r2SCAN gives CsAuO$_2$ (Cmcm) a static dielectric constant ε$_0$ of 6.